We ran PBEsol on TaW3B4 [Pmm2] and found that its phonon-limited (1/ρ)(dρ/dT) at T = 300 K is 0.41 % per K.
When KRuP [P4/nmm] is calculated with PBEsol, the phonon-limited (1/ρ)(dρ/dT) at T = 300 K is 0.39 % per K.
We ran PBEsol on CuHfGe [I4/mmm, No. 139] and found that its phonon-limited (1/ρ)(dρ/dT) at T = 300 K is 0.36 % per K.
When YbCu2Ge2 [I4/mmm] is calculated with PBEsol, the phonon-limited (1/ρ)(dρ/dT) at T = 300 K is 0.35 % per K.
We ran PBEsol on ZnNi$_{6}$MgN$_{2}$ [Fm$\bar{3}$m, No. 225] and found that its phonon-limited (1/ρ)(dρ/dT) at T = 300 K is 0.35 % per K.
We ran PBEsol on Ba$_{2}$NaO [Cmme, No. 67] and found that its phonon-limited (1/ρ)(dρ/dT) at T = 300 K is 0.35 % per K.
We ran PBEsol on SrGe2 [P-3m1] and found that its phonon-limited (1/ρ)(dρ/dT) at T = 300 K is 0.36 % per K.